At the r²SCAN on r²SCAN+rVV10 geometries level, a Cl atom (bonded to Al) of intact adsorbed AlMe2Cl on SiO2 (amorphous, Si-CH3 coverage 4.1 nm⁻²) (adsorbed at an areal density of 0.69/nm²) (remark: one small patch, and a learned potential made the glass) shows a Bader charge of Cl (ground state) of -0.83 e, a Bader charge of Cl (with the core hole, counting its charge) of 0.00 e and an adsorbate's gain of Bader electrons with the core hole (which overstates the charge transfer) of 0.08.
According to r²SCAN, an In atom (bonded to 5 O; to 6 O without the defect; 2.48 Å from the defect) at an O vacancy (charge +2; the missing O was bonded to 3 In and 1 Ga; nearest metals Ga at 1.9 Å, In at 2.3 Å, In at 2.5 Å, In at 2.5 Å and In at 3.4 Å) in amorphous ternary oxide containing indium and gallium in a mole ratio of 3 to 1 (remark: not checked against measurements; a learned potential made the glass; includes a lasting rearrangement of the glass; without the cell's charged background, about 0.2 eV higher per unit of positive charge; with the core hole its sign may differ) has an initial-state In 1s binding-energy shift (relative to its element's mean in the defect-free film) of 0.10 eV and an initial-state In 1s binding-energy shift (relative to the same atom without the defect) of -0.18 eV.